First-principles data

1. substitutional S on one Si site 2.7 Å below the Si-terminated IrSi(011) surface, axes b < a < c: RPBE on rescaled rev-vdW-DF2 geometries (remark: the same calculation in rev-vdW-DF2 missed its lab check on pure metals; reference state: a whole plane shifted sideways, so it may depend on the slab's size) segregation energy relative to the equivalent site 4.5 Å below the surface (negative if this site is favored) 0.45 eV
2. gaseous Co(CO)(NO)(SMe2), name: carbonyl(dimethyl sulfide)(nitrosyl)cobalt: binary-encounter-Bethe (BEB) theory on Hartree-Fock orbitals with an ωB97M-V threshold (remark: not checked against measurements; its ionization threshold is unsure; Hartree-Fock's electronic state may differ from DFT's; spin-contaminated) σ_ion (total, electron impact, 50 eV) 14.2 Å², σ_ion (total, electron impact, 70 eV) 15.8 Å², σ_ion (total, electron impact, 100 eV) 16.0 Å², σ_ion (total, electron impact, 200 eV) 13.7 Å², σ_ion (total, electron impact, 500 eV) 8.60 Å², σ_ion (total, electron impact, 1000 eV) 5.37 Å²
3. orthorhombic CaGa [Cmcm], r2SCAN structure, axes a < c < b: LAK + Boltzmann transport with a constant mean free path (remark: the same calculation in r2SCAN missed its lab check; the lattice has imaginary phonons at 295 K in one or more functionals; so anisotropic that a polycrystal's value can lie far from the mean) normal Hall coefficient at 295 K (low field along a, negative for n-type conduction) 16.4 ×10⁻¹⁰ m³/C, ordinary Hall coefficient for B ∥ b and ω_cτ ≪ 1 at 295 K (R_H < 0 for electrons) -1.02 ×10⁻¹⁰ m³/C, low-field ordinary R_H (295 K, H ∥ c) -1.38 ×10⁻¹⁰ m³/C, directional mean of the ordinary Hall coefficient for ω_cτ ≪ 1 at 295 K (R_H < 0 for electrons) 4.67 ×10⁻¹⁰ m³/C
4. the aqueous equilibrium [Pb(H2O)6]²⁺ + C6H5O7³⁻ ⇌ [Pb(C6H5O7)(H2O)2]⁻ + 4 H2O, ligand, in any protonation state: citrate: ωB97M-V/SMD//B3LYP-D4 with 12 explicit outer waters (remark: this method missed its lab check; the method's mean absolute error on like measurements is 1.8 log units) log₁₀ K_bind (25 °C) 10.1, standard reaction Gibbs energy at 25 °C -57.5 kJ mol⁻¹
5. hydrogen-passivated Ge(100)-2×1 surface with one hydrogen atom on each dimer atom, etch step (*Ge)2(*GeH)GeF + H2O(g) → (*Ge)2GeF(OH) + *GeH2 (H2O breaking the Ge-Ge dimer bond), 1.28 nm² cell: RPBE//r²SCAN+rVV10 (remark: r2SCAN+rVV10 missed its lab check on barriers) energy barrier from the adsorbed reactants to the transition state 1.13 eV, ΔE‡ measured from the separated reactants 1.11 eV, E_a,rev 0.84 eV
6. third transition state in the aqueous cleavage of the Si-N bond of Si(NH2)3-NH2 (a cluster model of silicon nitride) by two HF, 3 further explicit waters, etchant at 1 mol/L, its parts already together, associative path; at this point: Si-N breaks: ωB97M-V/SMD//B3LYP-D4 Wiberg bond order (WBO) of the silicon–nitrogen bond to the leaving group 0.06, charge of the central Si in Knizia's intrinsic atomic orbital scheme 1.89 e, IAO atomic charge on the departing N atom -0.87 e
7. the gas-phase reaction Zr(vinyl)4 → ZrH(vinyl)3 + C2H2: CCSD(T)//PBE0-D3(BJ) (remark: not checked against measurements) heat of reaction at 298 K (ΔH, negative if exothermic) 166.8 kJ mol⁻¹
8. wurtzite GaN with Zn on 16.7% of the cation sites and Zr on 16.7% of the cation sites, (0001) film at 0% biaxial strain, one quasi-random Ga32Zn8Zr8N48 cell: GGA-PBEsol (remark: not checked against measurements) kt2 (electromechanical coupling) 8.5 %
9. amorphous In-Ga-Zn oxide (In:Ga:Zn = 2:1:2), O atom (neighbours Zn at 1.93 Å (which has 5 O), Zn at 1.95 Å (4 O), Zn at 1.97 Å (4 O)), defect-free, quenched sample 4, 1 eV broadening, energy scale calibrated to ZnO's measured peak: LAK with a full core hole on r²SCAN geometries (remark: such values missed their lab check; a learned potential made the glass) E_onset (O K-edge, σ = 0.25 Mb) 531.62 eV, spectral centroid E_c of the oxygen K-edge absorption in the range 528 to 548 eV 537.91 eV, O K-edge NEXAFS peak position (1st of 2) 534.6 eV, O K-edge absorption peak energy (2nd of 2 peaks) 545.0 eV
10. wurtzite AlN [P63mc], Ni migration by the interstitial mechanism, path: the lowest for long-range travel within one plane, charge +2: r2SCAN meta-GGA (remark: the supercell may bias an open shell's anisotropy; a doubtful electronic state; not checked against measurements) diffusion barrier at -1.5% volume change under isotropic (hydrostatic) strain 2.005 eV, diffusion barrier at +1.5% volume change under isotropic (hydrostatic) strain 1.792 eV, diffusion barrier at -2% equibiaxial strain in the (001) plane 1.696 eV, diffusion barrier at +2% equibiaxial strain in the (001) plane 1.976 eV, lowest migration barrier over all orientations with uniaxial stress along [100] giving -1% strain 1.863 eV, lowest migration barrier over all orientations with uniaxial stress along [100] giving +1% strain 1.921 eV
11. w-Al0.75Sc0.25N:Y with Y at 8.33% of cation sites, (0001) film at -3% biaxial strain, one quasi-random Al32Sc12Y4N48 cell, uniform polarization reversal through the layered hexagonal structure: GGA-PBEsol spontaneous polarisation along c, taken as half the switched charge 126.0 μC cm⁻²
12. cobalt–CH3CH(CH3)NCHCNCH(CH3)CH3 fragment on the Co/Si-terminated CoSi(100) surface: rev-vdW-DF2 net Bader charge of the adsorbate -1.79 e, Δφ on adsorption at 1.56 nm² per adsorbate -0.89 eV, ω_max of the adsorbate (harmonic) 3020 cm^-1